When β-Ga2O3 (C2/m) with In on 1.67% of the Ga sites (6.3×10²⁰ cm⁻³) (periodic array of neutral dopants, site beside 6 O, at the undoped r2SCAN lattice, no spin-orbit coupling) is calculated with LAK on r2SCAN geometries (remark: the same calculation in HSE06 missed its lab check), the calculated energy gap change due to doping, between the band edges of host character is 0.014 eV.
We ran r2SCAN+rVV10 on a BaTiO3(001) thin-film capacitor (polar tetragonal P4mm phase) with Ru-terminated RuAl(001) electrodes at zero bias (short circuit) (17 cation layers, TiO2-terminated, CsCl-type RuAl strained to match the film, abrupt interfaces, single domain, layers numbered from the interface the polarization points away from) (remark: not checked against measurements; the electrode is strained by up to 5.9%) and found that its mean Bader charge per cation in cation plane 13 is 2.30 e, its mean Bader charge per cation in cation plane 14 is 1.56 e, its mean Bader charge per cation in cation plane 15 is 2.29 e, its mean Bader charge per cation in cation plane 16 is 1.57 e and its mean Bader charge per cation in cation plane 17 is 2.02 e.
We ran transition-state theory on r2SCAN+rVV10 on the reaction Ru(tmm)(CO)3 → Ru(tmm)(CO)2* + CO* (Ru(tmm)(CO)3 = tricarbonyl(trimethylenemethane)ruthenium) at a full inhibitor layer of acetic acid (bound by AcOH → C2H3O2* + ½ H2; 7.6 per nm²), less one molecule per cell, on Ru(0001) (clean surface) (cell footprint 1.57 nm², gas pressure set to 10 Pa) (remark: not checked against measurements; from a constrained structure, not a true saddle; the final products' energy is unknown; the inhibitors move aside, over an unknown barrier; with estimated vibrations) and found that its lg(r_net / s⁻¹) per site, competing pathways excluded, T = 150 °C is -27.3, its lg(r_net / s⁻¹) per site, competing pathways excluded, T = 250 °C is -22.3 and its lg(r_net / s⁻¹) per site, competing pathways excluded, T = 350 °C is -18.9.
We ran r2SCAN-D4//ωB97X-D3(BJ) on the gas-phase dissociative ionization e⁻ + Si(OH)2(OMe) → Si(OH)(OMe) + OH⁺ + 2 e⁻ (remark: not checked against measurements) and found that its thermochemical threshold E_th(0 K) is 16.57 eV.
We ran r2SCAN+rVV10 on wurtzite-type Al0.67Sc0.33N containing 8.33 at.% substitutional phosphorus on an anion basis (no applied stress, one quasirandom Al32Sc16P4N44 supercell, lowest-energy route found for polarity inversion of 48 f.u., path unconstrained) (remark: not checked against measurements) and found that its ferroelectric switching barrier is 57.0 meV per formula unit.
We ran r2SCAN (VASP) on interstitial Cu atom at an intrinsic stacking fault (ISF) on (111) in InAs (F-43m, No. 216) (q = +1) (remark: not checked against measurements; uncertain by about 0.005 eV from the potential step across the fault) and found that its minimum segregation energy over sites in the planar fault, for the side of the polar fault on which the defect has the lower energy, negative if bound to the fault is -0.021 eV.
When the reaction PO* → O* + P* on Rh(211) is calculated with rev-vdW-DF2 (remark: this method missed its lab check), the E_TS − E_IS, with the adsorbed reactant as initial state is 0.92 eV.
We ran detailed balance with unit sticking on RPBE//rev-vdW-DF2 on cyclo[CH2CH2CH2CH2CHCH] adsorbed on Ir(211) (remark: the same calculation in rev-vdW-DF2 missed its lab check on binding energies) and found that its desorption rate constant at 200 °C, log10(k/s⁻¹) is 8.5, its desorption rate constant at 300 °C, log10(k/s⁻¹) is 10.0 and its desorption rate constant at 400 °C, log10(k/s⁻¹) is 11.0.